At the LAK on r2SCAN geometries level, an In atom (neighbours O at 2.05, 2.06, 2.06 and 2.11 Å; nearest metal Zn at 3.15 Å; 3.94 Å from the defect) at an O vacancy with one H 2.5 Å away (charge 0; as H on metal; the missing O was bonded to 1 In, 1 Ga and 1 Zn; the metals nearest to the vacant site are In at 2.0 Å, Zn at 2.2 Å, In at 2.6 Å, Ga at 3.1 Å and Zn at 3.1 Å) in low-density amorphous InGaZnO₄ (5.24 g/cm³) (remark: a learned potential made the glass; this form is never the stable one in HSE06) shows a net s spin on the atom (in its PAW sphere) of 0.001 electrons, a net p spin on the atom (in its PAW sphere) of -0.001 electrons and a net d spin on the atom (in its PAW sphere) of 0.000 electrons.
At the HSE06 on r2SCAN geometries level, a Ga atom (neighbours O at 1.83, 1.85 and 1.86 Å; nearest metal Zn at 2.70 Å; 1.56 Å from the defect) with the most spin in its sphere at an O vacancy with one H 3.4 Å away (charge 0; as H on metal; the missing O was bonded to 1 Ga and 3 Zn; the metals nearest to the vacant site are Ga at 1.6 Å, Zn at 1.9 Å, Zn at 2.4 Å, Zn at 2.5 Å and Zn at 3.3 Å) in non-crystalline Ga-Zn oxide of metal composition Ga:Zn = 1:5 (remark: a learned potential made the glass; the structure isn't a minimum in HSE06; this form is never the stable one in HSE06) shows a net s spin on the atom (in its PAW sphere) of 0.070 electrons, a net p spin on the atom (in its PAW sphere) of 0.110 electrons and a net d spin on the atom (in its PAW sphere) of 0.013 electrons.
According to r2SCAN, an In atom (neighbours O at 2.12, 2.12, 2.31 and 2.32 Å; nearest metal Zn at 3.01 Å; 1.96 Å from the defect) with the most spin in its sphere at an O vacancy holding one H (charge 0; as H on metal; the missing O was bonded to 2 In and 2 Zn; nearest metals In at 2.0 Å, Zn at 2.1 Å, In at 2.2 Å, Zn at 2.2 Å and Zn at 3.5 Å) in a-InGaZnO (In:Ga:Zn = 1:1:2) (remark: a learned potential made the glass; this form is never the stable one in HSE06) has a net s spin on the atom (in its PAW sphere) of 0.181 electrons, a net p spin on the atom (in its PAW sphere) of 0.096 electrons and a net d spin on the atom (in its PAW sphere) of -0.002 electrons.